Compound	Space group	System	Theory	Result
ordered Sc2Te0.5Se2.5	C2	-	DFT-HSE06	formation enthalpy -1.82 eV per atom
RuCo2Ni3Al6	P2/m	In substituting for Al (site 2 of 3), 4.17% In	DFT-PBEsol	DOS within ~0.4 eV of EF 0.440 states/eV per atom; electron spin polarization in an energy window around EF 3.62 %; net μ_spin per cell 2.41 Bohr magnetons; maximum atom-resolved spin moment 0.315 Bohr magnetons
LaOSe2V	C2/m	(010) surface, film thickness 5.8 Å	DFT-r2SCAN	magnetic moment 0.33 μ_B/atom
NaBaHgSb	F-43m	neutral Ba vacancy, 32-atom cell	DFT-r2SCAN	mean outward relaxation of the nearest neighbours around the defect -0.560 Å; displacement d_max of the most displaced host atom 1.051 Å